First-principles data

We ran rev-vdW-DF2 on the sublimation Fe2(StBu)2(NO)4(s) → Fe2(StBu)2(NO)4(g) (C2/m molecular crystal with 1 formula unit in the primitive unit cell) (remark: this method missed its lab check on differences between like compounds; this functional's sublimation energies depend on the pseudopotentials) and found that its electronic energy change on sublimation (no vibrational terms) is 118.5 kJ/mol, its Δ_subH at 298 K is 112.9 kJ/mol, its intermolecular cohesive energy (molecules fixed in their crystal conformation) is 119.3 kJ/mol and its monomer relaxation energy E(optimized) − E(crystal geometry) is -0.8 kJ/mol.
We ran rev-vdW-DF2//r2SCAN+rVV10 on WF6 on fluorinated h-La2O3(0001) (15.0 F/nm²) (adsorbed without dissociation, 0.83/nm²) (remark: not checked against measurements; one of several forms of this termination; the surface is metastable, as it has a lower form) and found that its E_slab+ads − E_slab − E_ads,free is -0.28 eV.
We ran PBE0-D3(BJ)/SMD//B3LYP-D4 on the scission of the Si-N bond of Si(NH2)3-NH2 (a Si3N4 model cluster) by HF2⁻ in aqueous solution (extra explicit waters: 2, etchant: 1 M, mechanism: associative) (remark: this method missed its lab check; ωB97M-V's Si-N barriers are far below those from measured etch rates) and found that its Gibbs energy of activation at 25 °C taken as the largest increase from the reactants or any preceding minimum is 47.0 kJ/mol and its log10(k_Eyring/s⁻¹) per bond at 25 °C with 1 mol/L etchant is 4.6.
We ran DFT (r2SCAN) on an O atom (bonded to 1 In and 3 Zn at 1.97 to 2.21 Å) in amorphous In-Zn-O with In:Zn = 1:2 (defect-free quenched configuration #7) (remark: such values missed their lab check; a learned potential made the glass) and found that its C_Q(¹⁷O) is 1.91 MHz and its EFG asymmetry parameter η is 0.16.
We ran r2SCAN-D4//ωB97X-D3(BJ) on the gas-phase ion-pair formation e⁻ + B(NH2)(NHtBu)2 → B(NH2)(NHtBu)⁺ + NHtBu⁻ + e⁻ (remark: not checked against measurements) and found that its thermodynamic threshold (T = 0 K) is 9.32 eV.
We ran r2SCAN+rVV10 on layered hexagonal (held flat) GaN with Zn on 16.7% of the cation sites and Si on 16.7% of the cation sites (clamped to the wurtzite phase's (0001) plane at +2% biaxial strain, one quasi-random Ga32Zn8Si8N48 cell) and found that its volume per cation is 21.53 Å³, its c/a lattice parameter ratio is 1.501 and its half the trace of the in-plane stress tensor (tensile positive) is -7.3 GPa.
We ran r2SCAN ΔSCF on r2SCAN+rVV10 geometries on a C atom (in C2H4; bonded to 2 H and C, and to Cu of the surface; one of 2 alike) of the adsorbed product of the step Et* → CH2=CH2* + H* (earlier: Et is adsorbed alone) on bare Cu(111) (coverage 1.14 per nm²) (remark: not checked against measurements; the product may have lower forms) and found that its work-function-corrected C 1s BE shift (adsorbate-free surface Φ added) relative to C bonded to 3 H and C in gas-phase C2H6 is -1.86 eV, its initial-state term of ΔE_B(C 1s) relative to C bonded to 3 H and C in gaseous C2H6 (adsorbate-free work function φ added to the surface E_B) is 2.17 eV and its final-state part of ΔBE(C 1s) vs. C bonded to 3 H and C in C2H6(g) (work function Φ of the adsorbate-free surface added) is -4.03 eV.
We ran r2SCAN+rVV10 on a substrate-free film of 6 cation layers cut parallel to (0001) from a wurtzite-type GaN crystal (P63mc) (2 each of Cl⁻ and H⁺ adsorbed on the positive and negative surfaces, respectively, per 2×2 cell of 35 Å²) (remark: not checked against measurements) and found that its ⟨M–N⟩ bond length of 3-coordinated N at the negative polar (P⁻) termination is 1.86 angstrom, its mean QTAIM charge of N coordinated by 3 cations at the negative-polarization surface is -1.56 e, its average bond length of NH coordinated to 3 cations on the negatively polarized surface is 1.95 angstrom and its mean net charge from Bader analysis of NH with 3 cation neighbours on the polarisation's negative face is -1.08 e.
When a C atom (bonded to 4 Si at 1.87 to 1.89 Å; 4.9 Å from the defect's centre; 3.9 Å into the 4H-SiC from the interface at the Si face (0001) of 4H-SiC) at interstitial H (charge -1; 7.0 Å into the 4H-SiC from the interface at the C face (000-1) of 4H-SiC) in a stack of model 3 of SiO2 on polar 4H-SiC surfaces is calculated with r2SCAN ΔSCF on HSE06 geometries (remark: atoms' shifts narrowly missed their lab check; one small model of the interface), the C 1s core-level shift relative to the mean binding energy inside defect-free 4H-SiC is -0.40 eV.
We ran r2SCAN+rVV10 with HSE06 band edges + a polaron self-interaction correction on an Ag-on-Mg substitution in CdMg3Te4 (P-43m) (ordered phase of the alloy, optimal growth conditions for incorporation, chemical potentials of -0.08 eV (Ag) and -1.96 eV (Mg) relative to their elemental references) (remark: not checked against measurements) and found that its ΔE_f(q = 0) with the Fermi energy at the VBM is 0.90 eV.
We ran r2SCAN+rVV10 on the band of the bend of OH bonded to two Hf (the 4th highest in wavenumber of 4 such; one mode per cell) at the reacting site after the step O-H* + SiH3(NSi2H6) → O-SiH3* + disilazane on hydroxylated monoclinic HfO2(-111), with 2.3 terminal OH and 2.3 bridging OH per nm² (1.3 nm² cell) (remark: such values missed their lab check in r2SCAN+rVV10; the product may have lower forms) and found that its harmonic wavenumber is 663 cm^-1 and its ν̃_harm with H replaced by ²H is 486 cm^-1.
When an O atom (bonded to 1 In, 1 Ga and 2 Zn; 3.09 Å from the defect) at an O vacancy with one H 2.7 Å away (charge -1; as H on metal; the missing O was bonded to 2 In and 2 Zn; the metals nearest to the vacant site are In at 1.7 Å, Zn at 1.9 Å, In at 2.0 Å, Zn at 2.7 Å and Ga at 3.6 Å) in amorphous indium gallium zinc oxide with an atomic ratio of In:Ga:Zn = 5:1:6 is calculated with DFT (r2SCAN) (remark: such values missed their lab check; a learned potential made the glass; it may ionize in a larger cell; metals trap two of the electrons, and in HSE06 such forms are almost never as stable as charge +1; the sign means little, as η is near 1), the C_Q(¹⁷O) is -1.77 MHz and the EFG asymmetry parameter η is 0.94.